Calculated properties

| Formula | Case | Theory | Remark | Result |
|---|---|---|---|---|
| a-InGaZnO (In:Ga:Zn = 2:1:3) | In atom (neighbours O at 2.09, 2.12, 2.18, 2.19 and 2.31 Å; H at 2.06 Å; nearest metal Zn at 3.12 Å; 2.06 Å from the defect) at an O vacancy holding one H (charge 0; as H on metal; the missing O was bonded to 1 In and 2 Zn; nearest metals Zn at 1.9 Å, In at 2.2 Å, Zn at 2.2 Å, In at 2.8 Å and Zn at 3.1 Å) | DFT (r2SCAN) | a learned potential made the glass; it may ionize in a larger cell; this form is never the stable one in HSE06 | net s spin on the atom (in its PAW sphere) 0.002 electrons; net p spin on the atom (in its PAW sphere) 0.004 electrons; net d spin on the atom (in its PAW sphere) 0.003 electrons |
| TiBr4 adsorbed on Al-terminated Al3Ti(110) precovered with 3.6 CH3CH(CH2)CH3 per nm² | 1.4 nm² cell | RPBE//rev-vdW-DF2 | the same calculation in rev-vdW-DF2 missed its lab check on clean surfaces; the program warned about an electronic state; an adsorbed state may be short-lived | adsorption energy (negative if bound) 0.36 eV |